{"formula": "the aqueous cleavage of the Si-O bond of Si(NH2)2(OH)-OSiH3 (a cluster model of silicon oxynitride) by HF with H3PO4", "case": "3 further explicit waters, etchant at 1 mol/L, its parts already together, associative path", "xc": "r²SCAN-D4/SMD//B3LYP-D4", "remark": "this method missed its lab check; the change with temperature is unreliable; probably overstates the barrier, as another protonated group would leave first", "lg(k/s⁻¹) per bond from Eyring theory at 80 °C and c(preassociated etchant) = 1 mol/L": 3.8, "lg(k/s⁻¹) per bond from Eyring theory at 160 °C and c(preassociated etchant) = 1 mol/L": 5.4}
{"formula": "amorphous oxide with a metal composition of In:Ga:Zn = 10:1:1", "case": "O atom (bonded to 3 In and 1 Ga at 1.95 to 2.20 Å), pristine, quenched model 6", "xc": "LAK on r²SCAN geometries", "remark": "such values missed their lab check; a learned potential made the glass", "NQCC C_Q for ¹⁷O [MHz]": 3.29}
{"formula": "fluorinated anatase TiO2(101) with an F coverage of 10.3 nm⁻²", "case": "reaction Ti(NMe2)4* → Ti vacancy + Ti(NMe2)4(g) at a top Ti atom (originally bonded to 4 O and 2 F), 1.16 nm² surface cell", "xc": "RPBE//r²SCAN+rVV10", "remark": "not checked against measurements; a state may be metastable", "desorption energy (E_des) of the etch product [eV]": -1.79}
{"formula": "freestanding AlN thin film with (0001) orientation and 7 cation layers derived from the wurtzite structure (P63mc)", "case": "2×2 cell, 3 OH⁻ on the positive face and 3 H⁺ on the negative face, 1 In substituting Al per 33 Å² cell, dopants in the middle layers", "xc": "r²SCAN on r²SCAN+rVV10 geometries", "remark": "not checked against measurements; sensitive to the arrangement of H; its sign can depend on which middle layer the dopants took", "dopant-induced shift in the vacuum-level step ΔE_vac (P+ surface minus P− surface) [eV]": -0.24}
{"formula": "amorphous oxide with a metal composition of In:Ga:Zn = 3:2:1", "case": "hydroxyl's O at interstitial H (charge +1)", "xc": "DFT-r2SCAN", "remark": "such values missed their lab check; a learned potential made the glass; some sites include a lasting rearrangement of the glass", "¹⁷O C_Q magnitude (mean of 32 sites) [MHz]": 5.46, "smallest magnitude of C_Q = e²qQ/h for ¹⁷O among 32 sites [MHz]": 4.21, "maximum absolute nuclear quadrupole coupling constant C_Q of oxygen-17 among 32 sites [MHz]": 7.07, "variability (1 SD) in the magnitude of the ¹⁷O QCC (C_Q) across 32 sites [MHz]": 0.75, "mean magnitude of the ¹⁷O quadrupolar coupling constant C_Q over the 3 sites coordinated by 1 Ga and 1 Zn [MHz]": 6.35, "size of the quadrupole coupling C_Q of ¹⁷O, mean over the 4 sites where it's bonded to 2 In [MHz]": 5.48}
{"formula": "Si on Hf's site near the interface of Hf0.5Zr0.5O2/SiO2 on Si(001)", "case": "0.9 Å into the amorphous Hf0.5Zr0.5O2 from interface 2, the first interface of SiO2 with Hf0.5Zr0.5O2, at a site bonded to 6 O, Fermi level at the VBM of Si, against Si and hcp Hf", "xc": "HISS", "remark": "one site in one model; a hybrid's energy for a metal is a doubtful reference; not checked against measurements", "E_f (q = -1) [eV]": 4.63}
{"formula": "reactant complex of the gas-phase ligand exchange Ir(Me-amd)(CO)2 + AlH3 → IrH(CO)2 + AlH2(Me-amd)", "case": "singlet; Me-amd: N,N'-dimethylacetamidinate", "xc": "r²SCAN-D4//ωB97X-D3(BJ)", "remark": "not checked against measurements", "enthalpy relative to the separated reactants at 298 K [kJ/mol]": -104.9}
{"formula": "corundum (Al2O3)", "case": "V_O-mediated S_O diffusion, path: the lowest for long-range travel within one plane, charge 0", "xc": "DFT-HSE06", "remark": "a rival form or path lies close; not checked against measurements", "migration volume (positive if pressure raises the barrier) [Å³]": 4.7, "dE_m/dε for in-plane biaxial strain, (001) plane (ε > 0 in tension) [meV/%]": -164, "lowest (signed) strain coefficient of the migration energy among orientations, under uniaxial tension along [100] [meV/%]": -85, "largest (most positive) strain coefficient of the migration energy among orientations, under uniaxial tension along [100] [meV/%]": -42}
{"formula": "gaseous HfCl4(thf)", "case": "name: tetrachloro(tetrahydrofuran)hafnium", "xc": "G0W0@ωB97X-D3(BJ)//ωB97X-D3(BJ)", "remark": "not checked against measurements", "negative of the energy of occupied level 1 relative to vacuum, counted from the highest, degenerate levels grouped [eV]": 11.0, "negative of the energy of occupied level 2 relative to vacuum, counted from the highest, degenerate levels grouped [eV]": 11.4, "negative of the energy of occupied level 3 relative to vacuum, counted from the highest, degenerate levels grouped [eV]": 11.6, "negative of the energy of occupied level 4 relative to vacuum, counted from the highest, degenerate levels grouped [eV]": 11.7, "negative of the energy of occupied level 5 relative to vacuum, counted from the highest, degenerate levels grouped [eV]": 12.0, "negative of the energy of occupied level 6 relative to vacuum, counted from the highest, degenerate levels grouped [eV]": 12.4}
{"formula": "Ru(0001) with one fcc-bound H atom per top-layer Ru atom", "case": "C atom (in C16H40N4Ta, which has no bond to the surface; bonded to 2 H, N and C; one of 6 alike) of reacted Ta(NtBu)(NEt2)3 (turned into C16H40N4Ta (with H from the slab, with no bond to the surface)), surface coverage 0.63 nm⁻²", "xc": "r²SCAN ΔSCF on r²SCAN+rVV10 geometries", "remark": "not checked against measurements; other products may be lower", "initial-state part of the C 1s shift (relative to C bonded to 2 H, N and C in gaseous Ta(NtBu)(NEt2)3, a mean over 6 such atoms, after adding the adsorbate-free surface's work function) [eV]": 1.91}
{"formula": "MgF2(110)", "case": "reaction Mg* + F* + CH3SH(g) → Mg(SCH3)* + HF(g) at a top Mg atom (originally bonded to 5 F), 1.58 nm² cell", "xc": "ωB97M-V//r²SCAN+rVV10", "remark": "not checked against measurements", "reaction energy ΔE for taking up the ligand [eV]": 1.27}
{"formula": "monoclinic ZrO2", "case": "Zn incorporated on the Zr sublattice (Zn_Zr), charge -1, spin 1/2, about C1 symmetry, nucleus: Zr with 7 O at 2.02 to 2.33 Å, 4.67 Å from the atom with the most spin", "xc": "r²SCAN on HSE06 geometries", "remark": "this charge is never the stable one; the isotropic part is numerically unsure by about 3 MHz; the isotropic part lacks core polarization; in a test radical the isotropic part was over 25% off the all-electron value", "isotropic ⁹¹Zr HFCC [MHz]": -8.49}